We ran RPBE//rev-vdW-DF2 on the reaction Ru(EtCp)(dmpd)* → Ru(cyclo[C(CHCH3)CHCHCHCH])(dmpd)* + H* on Ru(0001) precovered with 3.8 NH per nm² (1.59 nm² cell, dmpd: 2,4-dimethylpentadienyl) (remark: any barrier to entering the layer is left out) and found that its E_TS − E(gas-phase reactant) is 2.08 eV.
We ran r2SCAN+rVV10//rev-vdW-DF2 on the reaction MoH2Cp2* → MoH2(cyclo[CCHCHCHCH])(Cp)* + H* on Mo(110) precovered with 11.4 NH per nm² (1.75 nm² of surface per periodic cell) (remark: the same calculation in rev-vdW-DF2 missed its lab check on clean surfaces' barriers; the layer rearranges into a higher form than its reference, and a lower one may exist; the barrier may be too low, as DFT didn't follow the whole path) and found that its E_TS − E(gas-phase reactant) is 0.57 eV.